compound & symmetry & case & functional & result \\
\hline
delafossite ScCuO2 & R-3m & -1.6% uniaxial strain along [1-100] & DFT-PBEsol & energy relative to the unstrained cell 1.815 meV/atom; uniaxial stress, positive in tension -2.896 GPa \\
AlZn3La2 & Cm & - & DFT-HSE06 & density of states within about 0.2 eV of the Fermi level 0.552 states/eV per atom \\